DFT results

formula	space group	functional	bulk modulus [GPa]
Li<sub>5</sub>In<sub>4</sub>	P-3m1	DFT (r2SCAN)	36
Mo<sub>3</sub>N<sub>2</sub>	R-3m	DFT (r2SCAN)	339